Calculated properties

Task: estimate the r2SCAN result for K<sub>2</sub>PdS<sub>2</sub> [Immm, #71].
Answer: atomic volume 24.3 Å³/atom

Task: estimate the PBE result for NaZnP [F-43m, #216].
Answer: atomic volume 19.3 Å³/atom

Q: What does r2SCAN+U give for Li<sub>2</sub>FeO<sub>3</sub> [C2/m, #12]?
A: The theoretical band-gap energy is 1.11 eV.

Task: estimate the r2SCAN+U result for LiGaCrVO<sub>7</sub> [P1, #1].
Answer: E<sub>f</sub> -2.12 eV/atom

Task: estimate the r2SCAN result for MgCoNi [P3m1].
Answer: net spin moment 0.66 μB/atom

Q: What does r2SCAN give for TaWNi<sub>2</sub>B<sub>2</sub> [P2<sub>1</sub>/m, #11]?
A: The atomic volume is 10.5 Å³/atom.

Q: What does r2SCAN give for LiTi<sub>5</sub>Ga<sub>3</sub> [P6<sub>3</sub>/mcm, #193]?
A: The atomic volume is 15.8 Å³/atom.

Task: estimate the r2SCAN result for ScTh<sub>2</sub>PS<sub>4</sub> [Pbam, #55].
Answer: E<sub>f</sub> -2.03 eV/atom

Task: estimate the r2SCAN result for NaCaBi [Pnma].
Answer: atomic volume 33.0 Å³/atom

Q: What does the learned potential PET-OMATPES, at its own relaxed structure and not DFT's give for CrThN<sub>2</sub>H [P4<sub>2</sub>/mnm, #136]?
A: The MLIP-relaxed volume is 11.45 Å³/atom, the MLFF-predicted E<sub>form</sub> after MLFF relaxation is -1.126 eV/atom and the energy relative to competing phases from a machine-learning potential at its own optimized geometries is 80 meV per atom.

Q: What does r2SCAN give for LiB<sub>12</sub>C<sub>2</sub> [Pm, #6]?
A: The theoretical band-gap energy is 0.00 eV.

Q: What does r2SCAN give for NiNb<sub>4</sub>C<sub>2</sub>S<sub>4</sub> [P2/m, #10]?
A: The net spin moment is 0.00 μB/atom.